Formula; Space group; System; Functional; Remark; Result
AgGaSe4Zn2; I-42m, tetragonal; hydrogen interstitial (H_{i}); HSE06 hybrid DFT; -; "transition level above valence band (+1/-1) 1.56 eV; transition level below conduction band (+1/-1) 0.27 eV"
tetragonal double perovskite GaO6SbSr2; -; iron dopant on a gallium site (Fe_{Ga}); HSE06 hybrid DFT; -; "transition level above valence band (+2/+1) 0.07 eV; transition level below conduction band (+2/+1) 3.17 eV; transition level above valence band (+1/0) 0.27 eV; transition level below conduction band (+1/0) 2.97 eV"
C2H12F6N2O6P2U2; P-1, triclinic; (0 1 1) surface plane, HF-terminated, with H and O beneath, from the bulk band edges; r2SCAN+rVV10; -; electron affinity 3.64 eV
LaSb3Te6; P21/m; Sb on La's site, in the growth that favours it most; r2SCAN+rVV10 with HSE06 band edges; further charges may be stable; formation energy with Fermi level at valence band top (charge 0) 0.09 eV